a Si dangling bond (backed by three O) near the interface of SiO2 on Si(110), 4.3 Å into the amorphous SiO2 from interface 2, total charge 0, reaction: Si• + HF → Si-F + H by RPBE (remark: one path at one site in one model; the released atom ends up bonded, not free; may include a change elsewhere in the stack; the reactants have a lower arrangement; not checked against measurements) → EIS − E(DB⁰) − E(HF, gas) 0.57 eV
RuAl (Pm-3m, #221), free-standing 1.04 nm thick (100) film, 7 atomic planes, Al termination on each side, ordered N adsorption on the top surface at 5.6 atoms nm⁻², [011] transport at 300 K by PBEsol on rescaled r2SCAN geometries (remark: not checked against measurements) → ballistic-limit G/W (chemical potential shift Δμ = -0.2 eV) 10.7 G₀/nm, ballistic-limit G/W (chemical potential shift Δμ = -0.1 eV) 9.17 G₀/nm, ballistic-limit G/W (chemical potential shift Δμ = +0.1 eV) 6.96 G₀/nm, ballistic-limit G/W (chemical potential shift Δμ = +0.2 eV) 6.63 G₀/nm
an adlayer of SiF on Rh(111), 1.01 nm² cell by RPBE//rev-vdW-DF2 (remark: the surface itself rearranges) → adlayer energy of formation normalized per adsorbate, 11.9 adsorbates per nm², reference gases HF, SiH4 and H2 -1.98 eV
the gas-phase dissociative ionization e⁻ + SiF2BrI → SiF2I + Br⁺ + 2 e⁻ by PBE0-D3(BJ)//ωB97X-D3(BJ) (remark: not checked against measurements) → thermochemical onset at 0 K 15.68 eV
transition state of the gas-phase oxidative addition Ir(acac)(CO)2 + CH3OH → IrH(CH3O)(acac)(CO)2, singlet path; acac: acetylacetonate by ωB97X-D3(BJ) → imag. freq. (abs. value) 1382 cm-1, Hirshfeld charge of the first reactant fragment 0.08 e
native oxide of Co metal (wurtzite CoO(0001) model, 5.7 bridging OH groups per nm²), reaction MoCl5 → MoCl4* + Cl* at a full inhibitor layer of acetic acid (bound by AcOH + OH* → C2H3O2* + H2O; 5.7 per nm²), less one molecule per cell,, 1.40 nm² supercell, gas pressure 10 Pa by transition-state theory on optB88-vdW//r2SCAN+rVV10 (remark: not checked against measurements; from a constrained structure, not a true saddle; in the adsorbed product the ligand only bridges to the surface; its electronic state is in doubt; other bonds change too; the rate leaves out the wait in a deeper state, so may be far too fast; the top may be a constrained point on the way into the layer; this method nearly closes the oxide's gap; with estimated vibrations) → log10 of the site-normalised net rate (s⁻¹) at 250 °C, parallel reactions not considered 4.1, log10 of the site-normalised net rate (s⁻¹) at 400 °C, parallel reactions not considered 4.1, log10 of the site-normalised net rate (s⁻¹) at 550 °C, parallel reactions not considered 4.0
intermediate 1 for Si-N cleavage of Si(OH)2F-NHSiH3 (Si3N4 cluster model) by HF in aqueous solution, 3 further explicit waters, etchant at 1 mol/L, associative path; at this point: adduct by B3LYP-D4/C-PCM → Si–N(leaving group) distance 1.724 Å
short-circuited Mo(111)/Pca2_1-Hf0.5Zr0.5O2(001)/Mo(111) heterostructure, 8 cation layers thick, ordered alloy, bcc Mo strained to match the film, abrupt interfaces, single domain, polarization referenced to cubic fluorite by LDA on r2SCAN+rVV10 geometries (remark: the same calculation in r2SCAN+rVV10 missed its lab check; the electrode is strained by up to 6.3%; an electrode reconstructed; includes any change in the interface's bonding) → change in the interfacial barrier EC − EF on ferroelectric switching (P away from minus toward the electrode) -0.71 eV